DFT results

He2MoS2 (space group P3m1) by HSE06 -> calculated Eg (direct) 2.16 eV
MgOsF6 (space group R-3) by r²SCAN -> shear modulus μ 25 GPa, E 57 GPa